First-principles data

| compound | space group | system | method | result |
|---|---|---|---|---|
| uranium silver phosphide UAgP2 | I4/mmm, no. 139 | - | hybrid DFT (HSE06) | DOS near EF (about ±0.2 eV) 0.365 states/eV per atom; spin polarisation in the vicinity of the Fermi level 54.93 %; largest atomic spin magnetic moment 1.783 Bohr magnetons |
| intermetallic ZrHf4Co | P4/mmm, no. 123 | -1.2% uniaxial strain along [001] | r2SCAN+SOC | DOS near EF (about ±0.2 eV) 1.043 states/eV per atom |